Simulation summary

* Al3GaSb2As2 in Cmm2, +1.2% biaxial strain in the (001) plane: PBE (remark: doubtful) CBM effective mass 0.13 m_e
* Ge$_{5}$As$_{3}$ in No. 123, P4/mmm ordering, 42% unlike pairs: LDA+SOC (remark: doubtful) DOS within ~0.2 eV of E$_{F}$ 0.544 states/eV per atom
* Cr$_{3}$V$_{2}$O$_{8}$ in No. 4: PBE+U max. atomic spin moment m$_{s}$ 3.010 Bohr magnetons
* NbTi$_{3}$O$_{8}$ in No. 12: GFN1-xTB (tight binding) cell volume per atom 9.4 A^3/atom
* GePH6F, sheet: PW91 calculated energy band gap 4.40 eV
* Sr2AlNbO6 in P4/mmm, -3% biaxial strain in the (100) plane, other dimensions held: r2SCAN (remark: doubtful) CBM effective mass 0.42 m_e
* Hf$_{2}$ZrS$_{6}$ in No. 12: PBE+D3(BJ) calculated energy band gap 0.76 eV
* CdGePBi in No. 160: rev-vdW-DF2 lowest zone-centre optic mode frequency (negative when imaginary) 17.66 1/cm